Calculated properties

| Formula | Symmetry | Functional | Result |
|---|---|---|---|
| In2ZrTiF10 | Cm | GGA-PBEsol | mean distance from Ti to its 6 nearest neighbours 1.885 Å; mean distance from Zr to its 6 nearest neighbours 2.018 Å |
| Hf2TiSnS4Se4 | C2/m | r2SCAN+D3(BJ) | mean distance from Ti to its 6 nearest neighbours 2.543 Å; mean distance from Sn to its 6 nearest neighbours 2.647 Å |
| Zr2TiSiO8 | Pm | HSE | mean distance from Ti to its 6 nearest neighbours 1.987 Å; mean distance from Si to its 6 nearest neighbours 1.865 Å |
| Hf3Ti3Mo2N8 | P2/m | r²SCAN | mean distance from Ti to its 6 nearest neighbours 2.172 Å; mean distance from Hf to its 6 nearest neighbours 2.191 Å |